Calculated properties

Task: estimate the PET-MAD-S 1.6+D3(BJ) (machine-learned potential) result for YClBr2 (C2/m).
Answer: bulk modulus B 10 GPa

Q: What does DFT (PBEsol) give for W2Al (I4/mcm, no. 140)?
A: The bulk modulus B is 244 GPa.

Q: What does PET-OMat-S+D3(BJ) (machine-learned potential) give for Ca2VI6 (P-31m, no. 162)?
A: The bulk modulus B is 15 GPa.

Q: What does MACE-MPA-0 (machine-learned potential) give for Sr2AgAuCu2Si4 (C222, no. 21)?
A: The bulk modulus B is 77 GPa.

Q: What does DFT (PBEsol) give for Mo2Ru3Ni (P-6m2)?
A: The bulk modulus B is 285 GPa.

Task: estimate the PET-OMAD-S (machine-learned potential) result for ScAuZnIn (F-43m, no. 216).
Answer: bulk modulus B 93 GPa

Task: estimate the r2SCAN meta-GGA result for WPt (Pmma).
Answer: bulk modulus B 322 GPa

Task: estimate the PET-OMat-S (machine-learned potential) result for CsRb2InCl6 (R3, no. 146).
Answer: bulk modulus B 13 GPa

Task: estimate the DFT (PBEsol) result for K2PdS3 (C2/m, no. 12).
Answer: bulk modulus B 41 GPa

Task: estimate the MACE-MPA-0 (machine-learned potential) result for TiMo5Si4 (P4/mmm, no. 123).
Answer: bulk modulus B 200 GPa

Q: What does HSE06 hybrid DFT give for GaPSSe3 (P1)?
A: The bulk modulus B is 21 GPa.

Q: What does DFT (PBEsol) give for Mg2Zn3CdSe4Te2 (P1, no. 1)?
A: The bulk modulus B is 51 GPa.

Q: What does MACE-MPA-0 (machine-learned potential) give for Y6Pd2Li3Ag (I4mm, no. 107)?
A: The bulk modulus B is 45 GPa.

Q: What does r2SCAN meta-GGA give for LaGa2Cu3O6 (C2/m)?
A: The bulk modulus B is 141 GPa.

Q: What does DFT (PBEsol) give for Mo3Pd (Pm-3n, no. 223)?
A: The bulk modulus B is 270 GPa.

Q: What does DFT (PBEsol) give for TaNb2B6 (R-3m)?
A: The bulk modulus B is 308 GPa.